free-standing α-Al2O3(0001) slab (corundum, R-3c) with 8 cation layers, indexed with a = 4.8 Å, b = 4.8 Å, c = 13.0 Å, coverage of 3 H2O per 20 Å² on each surface
functional: LDA on r²SCAN+rVV10 geometries
remark: not checked against measurements
total energy referenced to the bulk alpha phase (corundum structure, R-3c) and isolated H2O molecules (T = 0 K): -240.2 meV per cation